DFT-LDA run on MgZn2SeTe2 in P3m1, +1.2% uniaxial strain along [0001] finished: strain energy per atom = 0.900 meV/atom, applied uniaxial stress (σ > 0 for tension) = 0.959 GPa
LAK run on V3PtN in Pm-3m finished: ΔE_f = -0.85 eV atom⁻¹